First-principles data

Compound  Space group  System  Theory  Result
In₅S₇(110) slab  C2/m  film thickness 7.2 Å  DFT (r2SCAN)  mean nearest-neighbour (NN) spacing 2.472 Å; slab thickness d between the centres of the outermost atoms 6.609 Å; shortest nearest-neighbor distance 2.366 Å
MoNb₂ZrS₈  P3m1  tantalum at the niobium position (site 1 of 2), 1 out of 6  PBEsol+DMFT  largest long-lived d-shell local moment in the paramagnetic state 0.302 μ_B; instantaneous d-shell moment (maximum over sites) 1.770 μ_B
ZrHfN(112̄0) slab  P3m1  film thickness 11.3 Å  r2SCAN+SOC  work function 3.1 eV
ScSnSbTe4  Cm  -  r2SCAN+rVV10  unit-cell parameter a 7.409 Å; lattice constant b 4.277 Å; cell length c 14.13 Å; ρ 5.992 g/cm^3; mean nearest-neighbour (NN) spacing 2.982 Å; mean Sn–neighbor distance (6 nearest neighbors) 3.147 Å
Cu₆Pt  R3̄m  neutral platinum vacancy, in the copper-rich limit, using a cell of 28 atoms  DFT-PBEsol  formation energy 1.2 eV
RhSb  -  (001) film, about 10 Å thick, with As for the outermost Sb  DFT-PBEsol  work function 4.9 eV
Ga₆Te₅Se  Cm  sheet, 2-layer  HSE06+D3  cleaving energy 0.2 J m-2
PbCa₂Br₆  C2/m  sheet, thickness 1 layer  r2SCAN+D3(BJ)  ionization potential (IP) 7.3 eV
U₃CeB₃C₅  Pmm2  -  SevenNet-0 (machine-learned potential)  V/N 12 Å³ per atom
Ra2PdO3  Immm  (001) surface, 6.7 Å film  r2SCAN+SOC  ionization potential (IP) 2.0 eV
Ga₂In₃As₄Sb(010) slab  Cm  film thickness 8.5 Å  hybrid DFT (HSE06)  electron affinity (EA) 3.7 eV
Mo₈V₃(100) slab  C2/m  film thickness 4.7 Å  DFT (r2SCAN)  mean nearest-neighbour (NN) spacing 2.472 Å; slab thickness d between the centres of the outermost atoms 4.031 Å; shortest nearest-neighbor distance 2.366 Å